At the ωB97M-V//r2SCAN+rVV10 level, the ligand transfer F* + TiCl4 → Cl* + TiFCl3, which hands Cl to a top In atom (originally bonded to 6 F; already with 2 Cl in place of as many F) on (011̄2) facet of InF₃ (cell area 1.17 nm²) (remark: r2SCAN+rVV10 missed its lab check on barriers; a higher saddle may lie on the way; a lower path may exist; no saddle was found; the ligand ends on another atom) shows an E_a,overall (largest rise from any state to a later one, incl. desorption) of 1.64 eV. At the HSE level, a defect pair of a substitutional Al impurity at the Si site and antisite C on the Si sublattice in 3C-CSi (space group F4̄3m) (charge-state-specific ground-state geometry) (remark: not checked against measurements) shows a change in defect formation energy at -1.5% volumetric strain under hydrostatic deformation, charge state 0 of -139 meV, a change in defect formation energy at +1.5% volumetric strain under hydrostatic deformation, charge state 0 of 132 meV, a ΔE_f at -2% biaxial strain in the (001) plane, lowest-energy defect orientation, q = 0 of -328 meV, a ΔE_f at +2% biaxial strain in the (001) plane, lowest-energy defect orientation, q = 0 of 133 meV, a change in defect formation energy at -1% strain under uniaxial stress along [110] for charge state 0, most favorable orientation of -101 meV and a change in defect formation energy at +1% strain under uniaxial stress along [110] for charge state 0, most favorable orientation of 36 meV. According to r²SCAN, a substitutional Os impurity at the Ga site in zinc blende GaP (μ_tot(q = +1) = 0 μB, μ_tot(q = 0) = 1 μB) (remark: such barriers missed their lab check, and real ones can be far lower) has a Marcus electron-capture barrier, q = +1 of 1.18 eV, a classical h⁺ capture barrier (CCD curve crossing, q_initial = 0) of 0.66 eV and a ΔE_b for h⁺ capture (Marcus), initial charge state 0 of 0.53 eV. According to GGA-PBEsol, a single Sb adatom at a close-packed step on vicinal Nb(110) (remark: not checked against measurements) has an E_ads at the step foot (vs. free atom, negative = bound) of -5.591 eV.